Q: What does PBEsol+SOC give for Li$_4$MgCdCo$_2$N$_4$ (Pm) (remark: not the ground state; doubtful: it includes the strain energy of another functional's geometry)?
A: The energy of mixing ΔE$_{mix}$ (reference states: Li$_2$MgCoN$_2$ and Li$_2$CdCoN$_2$, both in space group R3m) is 72.75 meV atom⁻¹.